rubidium copper zinc fluoride RbCuZnF6 (Imma, no. 74) | DFT (r2SCAN) | separation of the two highest valence bands in the VBM spin channel 0.00 eV
Ce2Br2Cl3 (C2/m, no. 12) | r2SCAN+U | separation of the two highest valence bands in the VBM spin channel 0.80 eV
cesium scandium plutonium telluride Cs3Sc2PuTe6 (C2/m, no. 12) | r2SCAN+rVV10 | separation of the two highest valence bands in the VBM spin channel 0.03 eV
Li4CoCr3O8 (P2/m) | r2SCAN+U | separation of the two highest valence bands in the VBM spin channel 0.06 eV
barium yttrium manganese telluride BaYMnTe4 (P21/m, no. 11) | r2SCAN+rVV10 | separation of the two highest valence bands in the VBM spin channel 0.01 eV
Fr2NbAt6 (I4/mmm) | r2SCAN+rVV10 | separation of the two highest valence bands in the VBM spin channel 0.52 eV
cesium strontium iridium oxide Cs2Sr2IrO6 (C2/m, no. 12) | DFT (r2SCAN) | separation of the two highest valence bands in the VBM spin channel 0.01 eV
K3USi2O8 (P-3m1) | r2SCAN+U | separation of the two highest valence bands in the VBM spin channel 0.00 eV | ΔE to VB top of opposite spin 0.03 eV
KLiSbBr6 (P312, no. 149) | r2SCAN+rVV10 | separation of the two highest valence bands in the VBM spin channel 0.90 eV
Rb2MnBrCl5 (I4mm) | r2SCAN+U+rVV10 | separation of the two highest valence bands in the VBM spin channel 0.00 eV
lead ruthenium fluoride Pb2RuF8 (C2/m, no. 12) | DFT (r2SCAN) | separation of the two highest valence bands in the VBM spin channel 0.65 eV
Li4RhGeO6 (C2, no. 5) | DFT (r2SCAN) | separation of the two highest valence bands in the VBM spin channel 0.23 eV
U(PO4)F2 (Pmmn, no. 59) | r2SCAN+rVV10 | separation of the two highest valence bands in the VBM spin channel 0.00 eV
YHfIrO6 (P-31c) | DFT (r2SCAN) | separation of the two highest valence bands in the VBM spin channel 0.31 eV
tavorite-type basic ferric sulfate (C2/c, no. 15) | r2SCAN+U | separation of the two highest valence bands in the VBM spin channel 0.00 eV
NaLi3CrSbO6 (C2, no. 5) | r2SCAN+U | separation of the two highest valence bands in the VBM spin channel 0.06 eV
lithium cerium cobalt oxide Li2CeCoO4 (I-42m, no. 121) | r2SCAN+U | separation of the two highest valence bands in the VBM spin channel 0.10 eV
Cs2UCl2F4 (C2/m, no. 12) | r2SCAN+U | separation of the two highest valence bands in the VBM spin channel 0.08 eV | ΔE to VB top of opposite spin 2.33 eV
nickel titanium oxide NiTi2O5 (Cmcm, no. 63) | r2SCAN+U | separation of the two highest valence bands in the VBM spin channel 0.43 eV
cerium silver chloride CeAgCl6 (C2/m, no. 12) | r2SCAN+rVV10 | separation of the two highest valence bands in the VBM spin channel 0.42 eV
KAg2NpBr8 (P-1) | r2SCAN+rVV10 | separation of the two highest valence bands in the VBM spin channel 0.06 eV
CeY3(BO3)4 (R32, no. 155) | r2SCAN+U | separation of the two highest valence bands in the VBM spin channel 1.70 eV | ΔE to VB top of opposite spin 1.70 eV
CaPdO(AsO4) (P-1, no. 2) | DFT (r2SCAN) | separation of the two highest valence bands in the VBM spin channel 0.06 eV
lithium indium plutonium bromide LiIn2PuBr6 (R-3, no. 148) | r2SCAN+rVV10 | separation of the two highest valence bands in the VBM spin channel 0.16 eV | ΔE to VB top of opposite spin 0.74 eV